Calculations on the gas-phase reaction Sb(SiMe3)3 + H2O → Sb(SiMe3)2(OH) + SiHMe3 with PBE0-D3(BJ) yield a transition-state imaginary wavenumber (magnitude) of 1199 cm-1, a dTS(O-H), breaking bond of 1.164 Å, a dTS(Sb-Si), breaking bond of 3.279 Å, a Si-H distance of the forming bond at the TS of 1.914 Å and a Sb-O distance of the forming bond at the TS of 2.228 Å.
Calculations on the gas-phase reaction B(NEt2)3 → B(NHEt)(NEt2)2 + C2H4 with PBE0-D3(BJ) yield a transition-state imaginary wavenumber (magnitude) of 393 cm-1, a dTS(C-H), breaking bond of 1.848 Å, a dTS(N-C), breaking bond of 1.592 Å and a N-H distance of the forming bond at the TS of 1.088 Å.